First-principles data

According to r2SCAN+rVV10, a surface Hf atom (bonded to 4 O and 2 F, and to N of the adsorbate; 3.3 Å below the adsorbate-free surface's top heavy atom) beside intact adsorbed N2H4 on amorphous HfO2 with 6.7 F per nm² (coverage 0.84 per nm²) (remark: one small patch, and a learned potential made the glass; the surface is metastable, as it has a lower form; a bond of the surface opens) has a shortest bond length Hf-O of 1.99 Å, a longest bond length Hf-O of 2.18 Å, a shortest bond length Hf-F of 2.11 Å, a longest bond length Hf-F of 2.12 Å and a bond length Hf-N (to the adsorbate) of 2.46 Å.